Al1 Cu2 O4 Sc1 (space group C2/m); MACE-MPA-0+D3(BJ) (machine-learned potential) (remark: without LO-TO splitting); maximum zone-center phonon frequency (no LO-TO splitting): 720 cm⁻¹
(010)-oriented As1 Ga4 Sb3 surface (space group Cm), film thickness 6.4 Å; r2SCAN meta-GGA; ionization potential: 4.9 eV
(100)-oriented Ru2 Ta1 Ti1 surface (space group Pmma), film thickness 6.7 Å; DFT (PBE); work function Φ: 4.6 eV
β-tin-type InSb, (001) biaxial strain, ε_∥ = -1%; PBEsol+D3(BJ); DOS within ~0.4 eV of E_F: 0.396 states/eV per atom
(0001)-oriented O2 Sn1 surface (space group P3₂21), film thickness 10.4 Å; SCAN; calculated minimum vertical band gap: 2.144 eV; vs lab value: bulk O2 Sn1 (rutile, P42/mnm): band gap = 3.6 eV (direct, low temperature)
(100)-oriented Hf1 Ni1 Si2 surface (space group Pmn2₁), film thickness 7.7 Å; DFT (PBEsol); work function Φ: 4.2 eV
Ca1 H6 Os1 Sr1 (space group F4̄3m); PET-OMAD-S (machine-learned potential); V/N: 11 Å³/atom
hcp Cd; PBE+D3(BJ); DOS within ~0.4 eV of E_F: 0.261 states/eV per atom